According to hybrid DFT (HSE06), H_i near the amorphous-SiO₂/β-Ga₂O₃(2̄01) heterointerface (1.6 Å into the amorphous SiO2 from interface 2, bonded to 1 O at charge +1, bonded to 1 Ga at charge -1) (remark: one site in one model; not converged with the cell's size; its depth differs with its charge; this method missed its lab check) has a (+1/-1) trap energy level above the β-Ga₂O₃ valence band (ET − EV) of 3.86 eV, a transition level below conduction band of β-Ga2O3 (+1/-1) of 0.33 eV, a Fermi level above the amorphous SiO₂ VBM at which charge states +1 and -1 have equal formation energy of 4.27 eV and a trap depth below the conduction band of amorphous SiO₂, +1/-1 transition of 3.20 eV.
According to HISS, C on O's site near the interface of amorphous Al2O3 on β-Ga2O3(-201) (3.4 Å into the β-Ga2O3 from interface 1) (remark: one site in one model; a metastable level in HSE06; the same calculation in HSE06 missed its lab check) has a (+1/0) trap energy level above the β-Ga₂O₃ valence band (ET − EV) of 3.88 eV and a (0/-1) trap energy level above the β-Ga₂O₃ valence band (ET − EV) of 3.47 eV.